First-principles data

(131) NiTbSi3 surface [Cmmm]
functional: PET-MAD, on structures that it relaxed and DFT didn't
remark: on (131), nearest to Si and Tb
dissociative adsorption barrier of gas-phase CO (MLIP, on MLIP-relaxed structures): 0.74 eV
dissociation barrier of adsorbed CO (MLIP, on MLIP-relaxed structures): 2.71 eV
CO dissociation TS energy from a machine-learning potential on structures it optimized: 0.74 eV

(10-11) InCuNi3Tb surface [R3m]
functional: PET-MAD (on structures that it relaxed, not DFT)
dissociative adsorption barrier of gas-phase CO (MLIP, on MLIP-relaxed structures): 0.00 eV
dissociation barrier of adsorbed CO (MLIP, on MLIP-relaxed structures): 1.31 eV